With r2SCAN+rVV10, we obtain for ordered Ir2ZnGa0.5Al0.5 (P4/mmm) (partner: Cu(111)) an adhesion energy per unit area on Cu(111) calculated with r2SCAN+rVV10 of 4.39 J m-2 and a W_ad/W_coh with Cu(111) (r²SCAN+rVV10) of 1.18.
Calculations on TaCoSi (Pnma) (partner: Cu(111)) with r2SCAN+rVV10 yield an adhesion energy per unit area on Cu(111) calculated with r2SCAN+rVV10 of 3.78 J m-2.
With r2SCAN+rVV10, we obtain for Ti2Si (P6222) (partner: Cu(111)) an adhesion energy per unit area on Cu(111) calculated with r2SCAN+rVV10 of 3.94 J m-2 and a W_ad/W_coh with Cu(111) (r²SCAN+rVV10) of 1.06.
With r2SCAN+rVV10, we obtain for Zr4W2GaB10 (P-6m2) (partner: Cu(111)) an adhesion energy per unit area on Cu(111) calculated with r2SCAN+rVV10 of 4.53 J m-2.